DFT results

Calculations on Cu<sub>9</sub>AlIn<sub>2</sub> (space group Immm, no. 71) with PET-OMat-S (machine-learned potential) yield a volume of 13.6 Å³/atom.

Calculations on the (010) surface of Cd3HgO4 (space group Pmn21) (12.7 Å film) with GAM yield an electron affinity of 5.42 eV.

With vdW-DF-C09, we obtain for Ta incorporated on the Nb sublattice (Ta<sub>Nb</sub>) (4-fold site) in Nb<sub>3</sub>S (space group C2, no. 5) (site fraction 1/24) (remark: doubtful: it includes the strain energy of another functional's geometry) a substitution energy of 0.35 eV.

With WC, we obtain for Ca<sub>2</sub>MgS<sub>3</sub> (space group Immm, no. 71) a theoretical smallest direct gap of 3.111 eV.

Calculations on Si incorporated on the P sublattice (Si<sub>P</sub>) (site 1 of 2) in ordered AlP<sub>0.5</sub>As<sub>0.5</sub> (space group R3, no. 146) (site fraction 1/8) with HSE06 (remark: doubtful: it includes the strain energy of another functional's geometry) yield a substitution energy of 2.26 eV.

With PBEsol, we obtain for a neutral native Sb interstitial (Sb<sub>i</sub>) in CaSb<sub>3</sub> (space group C2/m, no. 12) (supercell size: 32 atoms) a density of states within about 0.4 eV of the Fermi level of 0.360 states/eV per atom.

With PBEsol, we obtain for Ti2Ni2AlBi (space group I-42d) a formation energy of -0.44 eV/atom.

With HSE06, we obtain for the (110) surface plane of half-Heusler VRuSb (12.7 Å thick) a theoretical band gap of 0.59 eV.

Calculations on the (100) surface plane of Ti<sub>2</sub>NbB<sub>4</sub> (space group Immm, no. 71) (7.6 Å thick) with LDA yield a work function of 4.04 eV.

Calculations on a neutral Ca-on-Mg antisite (Ca<sub>Mg</sub>) in CaMgLa<sub>2</sub> (space group P4mm, no. 99) (32-atom supercell, referenced to the pure elements) with PBEsol yield a formation energy of 0.41 eV.

With r²SCAN, we obtain for the (101) surface plane of BaGd<sub>2</sub>PdO<sub>5</sub> (space group P4/mbm, no. 127) (6.5 Å thick) a surface energy of 1.28 J/m2.

Calculations on CdPd<sub>8</sub>Te<sub>6</sub> (space group P1, no. 1) (distant dopant pair) with r²SCAN (remark: doubtful: the reference from which the result counts may be unsound) yield an interaction energy of the pair (negative for attraction) of 0.036 eV.